DFT results

crystal, symmetry, system, theory, remark, result
Heusler Co2FeGe, Fm-3m, "Re incorporated on the Fe sublattice, 1 out of 8", rMS-RPBEl, -, electronic density of states near the Fermi level (within about 0.4 eV) 0.645 states/eV per atom; spin polarization near E_F -50.80 %; net magnetic moment of the simulation cell (spin only) 46.04 μB; maximum local spin moment 3.028 μB
ZnSn4, C2/c, "neutral Sn vacancy, 30-atom cell", PBEsol, -, electronic density of states near the Fermi level (within about 0.4 eV) 0.479 states/eV per atom
Ge2Si3C3, Pm, "Ga substituting for Ge (site 2 of 2), 1 in 8", PBEsol, -, electronic density of states near the Fermi level (within about 0.4 eV) 0.125 states/eV per atom
MAX-phase CGaTa2, -, "Sb incorporated on the Ga sublattice, 1 out of 8", r2SCAN, -, electronic density of states near the Fermi level (within about 0.4 eV) 0.371 states/eV per atom
AgCl6PdTl2, Fm-3m, -, r2SCAN, -, electronic density of states near the Fermi level (within about 0.4 eV) 0.253 states/eV per atom
In3NPSb, Cm, "neutral Sb antisite on the P site (site 2 of 2), cell size N_atoms = 36", r2SCAN, -, electronic density of states near the Fermi level (within about 0.4 eV) 0.130 states/eV per atom
CuPt7, Fm-3m, -, HSE06, -, electronic density of states near the Fermi level (within about 0.4 eV) 0.841 states/eV per atom
Nb5Pd2, I4/mmm, "neutral Pd-on-Nb antisite (next to 9 Nb and 5 Pd), 35-atom cell", PBEsol, -, electronic density of states near the Fermi level (within about 0.4 eV) 0.928 states/eV per atom
S2Se5TeZr4, P3m1, "Cl incorporated on the Te sublattice, 1 out of 4", rVV10, -, electronic density of states near the Fermi level (within about 0.4 eV) 0.267 states/eV per atom
Y3Mn2Ge7, P2/m, "neutral Y-on-Mn antisite, 24-atom cell", HISS, -, electronic density of states near the Fermi level (within about 0.4 eV) 0.319 states/eV per atom; spin polarization near E_F -4.57 %; net magnetic moment of the simulation cell (spin only) 7.448 μB; maximum local spin moment 3.600 μB
C3Ta2TiV3, P3m1, -, TASK, -, electronic density of states near the Fermi level (within about 0.4 eV) 0.485 states/eV per atom
Al3Cu2Ir2Ni, Cmm2, -, MS-B86bl, -, electronic density of states near the Fermi level (within about 0.4 eV) 0.507 states/eV per atom
Zr3Nb2Ge3, P63/mcm, "Ga substituting for Ge, 1 in 12", PBEsol, -, electronic density of states near the Fermi level (within about 0.4 eV) 0.586 states/eV per atom
Co3FeMg2, R-3m, "Zn incorporated on the Co sublattice, 1 out of 12", HISS, doubtful: the result may owe much to the strain of another method's geometry, electronic density of states near the Fermi level (within about 0.4 eV) 0.248 states/eV per atom; spin polarization near E_F 0.84 %; net magnetic moment of the simulation cell (spin only) 30.37 μB; maximum local spin moment 3.103 μB
Cu3Pt, Pm-3m, "Re incorporated on the Pt sublattice, 1 out of 8", HSE06, -, electronic density of states near the Fermi level (within about 0.4 eV) 0.351 states/eV per atom
Au4La, I4/mmm, -, r2SCAN, -, electronic density of states near the Fermi level (within about 0.4 eV) 0.341 states/eV per atom; Voigt–Reuss–Hill shear modulus 16.04 GPa; Young's modulus (Voigt–Reuss–Hill average) 45.78 GPa; elastic modulus C11 146.2 GPa; elastic modulus C12 98.71 GPa; elastic modulus C13 79.79 GPa